DFT results

magnesium metasilicate (MgSiO3) (#8) by r2SCAN => min. Si–1NN distance 1.601 Å, distance from Si to its farthest first-shell neighbor 1.839 Å
WTiSi2 (#6) by PBEsol => min. Si–1NN distance 2.481 Å, distance from Si to its farthest first-shell neighbor 2.663 Å
PdNi3Si4 (Pm) by PBE => min. Si–1NN distance 2.259 Å, distance from Si to its farthest first-shell neighbor 2.769 Å
Mg4HfSiO8 (#12) by r2SCAN => min. Si–1NN distance 1.783 Å, distance from Si to its farthest first-shell neighbor 1.887 Å
HfWTi2Si4 (Pm) by PBEsol => min. Si–1NN distance 2.399 Å, distance from Si to its farthest first-shell neighbor 2.816 Å
Ge11Si (#8) by PBEsol => min. Si–1NN distance 2.414 Å, distance from Si to its farthest first-shell neighbor 2.427 Å
PtNi3Ge2Si2 (#6) by PBE => min. Si–1NN distance 2.259 Å, distance from Si to its farthest first-shell neighbor 2.791 Å
TiPt3Si4 (#6) by r2SCAN => min. Si–1NN distance 2.402 Å, distance from Si to its farthest first-shell neighbor 2.788 Å